Formula; Case; Functional; Remark; Result
c-boron nitride; point defect Al_i; HSE06; "a lower state may be missing; the guest may have taken a host atom's site; this method missed its lab check on levels"; "zero-phonon transition energy for hole capture by the q = 0 defect 3.56 eV; structural relaxation energy after a defect of charge 0 captures a hole 1.15 eV; mean phonon energy of the q → q + 1 hole-capture transition with q = 0 109 meV; lower bound on the Huang–Rhys factor S for hole capture in charge state 0 10.6; ΔEb (classical, nonradiative hole capture, q = 0) 1.27 eV; PL peak position for radiative hole capture by the 0 charge state 2.41 eV"
3C-silicon carbide; point defect Ag_C; r²SCAN with HSE06 band edges; an unsure finite-size correction; "zero-phonon transition energy for hole capture by the q = +2 defect 1.19 eV; structural relaxation energy after a defect of charge +2 captures a hole 0.43 eV; mean phonon energy of the q → q + 1 hole-capture transition with q = +2 62 meV; ΔEb (classical, nonradiative hole capture, q = +2) 0.34 eV; photoluminescence linewidth at room temperature for recombination of a valence-band hole with the defect in charge state +2 0.42 eV"
alpha-silicon nitride; point defect Ir_Si, 6c site, 4-fold coordinated by nitrogen, average site–N distance 1.74 Å; r²SCAN with HSE06 band edges; -; "zero-phonon transition energy for hole capture by the q = -1 defect 3.39 eV; structural relaxation energy after a defect of charge -1 captures a hole 0.83 eV; mean phonon energy of the q → q + 1 hole-capture transition with q = -1 81 meV; lower bound on the Huang–Rhys factor S for hole capture in charge state -1 10.2; ΔEb (classical, nonradiative hole capture, q = -1) 1.97 eV; photoluminescence linewidth at room temperature for recombination of a valence-band hole with the defect in charge state -1 0.64 eV"